Simulation summary

At the WC level, ordered Cd0.5Zn0.5GeO3 (#146) shows an electron effective mass of 0.19 m_e.
According to DFT-PBE, ordered KNaSi0.25Ge0.75As2 (#5) ((001)-plane biaxial strain: -3.6%, cell clamped out of plane) has an energy relative to the unstrained cell of 13.45 meV/atom and a mean in-plane stress, positive in tension of -2.193 GPa.
At the DFT-PBE level, Ba2CrMnO6 (P-3m1) shows a density of states within about 0.2 eV of the Fermi level of 0.455 states/eV per atom, a spin polarisation near the Fermi level of 78.08 % and a largest spin moment on one atom of 2.240 μB.
According to DFT (LDA), ordered W0.25Mo0.75N (#186) has a density of states within about 0.4 eV of the Fermi level of 0.393 states/eV per atom.